Calculated properties

| Formula | Symmetry | Case | Theory | Result |
|---|---|---|---|---|
| trigonal La₂HgI₆ | P3̄1m | - | r²SCAN+rVV10 | E_f -1.44 eV atom⁻¹ |
| orthorhombic La₂Se₂S | Cmc2₁ | - | r²SCAN + spin-orbit coupling | SOC-induced valence-band spin splitting 0.00 meV; spin-splitting coefficient αVB 0.08 eV Å; SOC-induced conduction-band spin splitting 0.00 meV |
| tetragonal RbAg₂AsO₄ | I4̄2m | - | hybrid DFT (HSE06) | calculated smallest direct band-gap energy Eg,dir 2.83 eV; calculated Eg^SOC 2.06 eV |
| orthorhombic LaRhHg | Cmcm | - | DFT (r2SCAN) | interband part of Im ε(ω) at a photon energy of 0.5 eV 50; interband part of Im ε(ω) at a photon energy of 0.75 eV 55; interband part of Im ε(ω) at a photon energy of 1 eV 41; interband part of Im ε(ω) at a photon energy of 1.25 eV 32; interband part of Im ε(ω) at a photon energy of 1.5 eV 21; interband part of Im ε(ω) at a photon energy of 2 eV 21 |
| monoclinic Ba₆Bi₃P | P2₁/c | - | r²SCAN+rVV10 | electron effective mass at 6° from [101̄] 0.19 m_0; electron effective mass along [010] 0.21 m_0; effective mass of conduction electrons along a direction inclined 25° to the reciprocal lattice vector a* 0.23 m_0 |
| HfZr2Ni2Pd2As4 | Pm | - | DFT (r2SCAN) | 4d orbital population per Pd atom (occupied states) 9.2; occupied Pd 4d band centre relative to EF -3.79 eV; 4s orbital population per As atom (occupied states) 1.5; occupied As 4s band centre relative to EF -12.18 eV; 4p orbital population per As atom (occupied states) 3.8; occupied As 4p band centre relative to EF -4.28 eV |
| orthorhombic KLiTiO₃ | Cmcm | - | DFT (r2SCAN) | energy offset between the first and second valence bands 0.00 eV |
| Gd3ScO6 | Cmc21 | - | DFT (r2SCAN) | nearest-neighbour bond length d(Sc–O) 1.97 angstrom; nearest-neighbour bond length d(Gd–O) 2.27 angstrom |
| La2Fe | C2/m | - | DFT (r2SCAN) | plasma energy ħω_p 2.54 eV; Fermi velocity vF (rms) 2.77 ×10⁵ m/s; ρ0λ product 23.0 ×10⁻¹⁶ Ω m²; lowest Drude plasma frequency 1.97 eV; Drude plasma energy (maximum over directions) 3.00 eV; ρλ product along the best axis 16.9 ×10⁻¹⁶ Ω m² |
| Ba2Ir2SnSi | P4mm | - | r²SCAN+rVV10 | bulk modulus K 32 GPa |
| orthorhombic Pt₃V₂Se₈ | Pbam | - | DFT (r2SCAN) | elastic stiffness constant C11 43.9 GPa; elastic stiffness constant C12 19.0 GPa; elastic stiffness constant C13 14.1 GPa; elastic stiffness constant C22 61.0 GPa; elastic stiffness constant C23 17.4 GPa; elastic stiffness constant C33 125 GPa |
| orthorhombic Hf₂Co₂In | Immm | - | DFT (r2SCAN) | interband ε2 averaged over 800–2500 nm 37 |
| tetragonal IrCuIn₄ | P4/mmm | 193Ir Mössbauer spectrum | DFT (r2SCAN) | δIS (Ir, rel. to Ir metal) -0.04 mm/s |
| trigonal TlGeAsO₆ | P312 | - | DFT (r2SCAN) | Vzz at the Tl nucleus -7.18 ×10²¹ V/m²; electric field gradient asymmetry η at the thallium nucleus 0.00; Vzz at the Ge nucleus 2.26 ×10²¹ V/m²; electric field gradient asymmetry η at the germanium nucleus 0.00; magnitude of the Ge quadrupole coupling constant 10.7 MHz; highest ν_NQR(Ge) 1.78 MHz |
| La6CoNiAg2 | R-3 | - | DFT (r2SCAN) | elastic stiffness constant C11 54.7 GPa; elastic stiffness constant C12 53.9 GPa; elastic stiffness constant C13 33.4 GPa; elastic stiffness constant C33 43.8 GPa; elastic stiffness constant C44 11.2 GPa; elastic stiffness constant C14 1.0 GPa |
| Rb2AgCdBr5 | Cmc21 | - | r²SCAN+rVV10 | density of states effective mass for electrons 0.38 m_0; effective density of states in the conduction band at room temperature 5.9e+18 cm⁻³; CB1–CB2 separation 0.55 eV; hole effective mass 2.3 m_0; hole density-of-states effective mass 3.5 m_0; effective valence band density of states (300 K) 1.6e+20 cm⁻³ |